Formula  Case  Method  Remark  Result
CH3CHO* → CH3CO* + H* on Ru(0001)  -  rev-vdW-DF2  this method missed its lab check  activation barrier from the adsorbed reactant 0.06 eV; energy of the transition state relative to the gas-phase reactant -1.16 eV
dissociation of adsorbed N$_2$H$_4$ into 2 adsorbed NH$_2$ on Mo(110) at a F precoverage of 10.7 nm⁻²  1.12 nm² surface supercell  rev-vdW-DF2  this method missed its lab check on clean surfaces' barriers; the layer has a lower arrangement that the search missed  activation barrier from the adsorbed reactant 0.70 eV; reverse activation barrier from the separately adsorbed products 2.74 eV; energy of the transition state less that on the clean surface, both relative to the gas -0.03 eV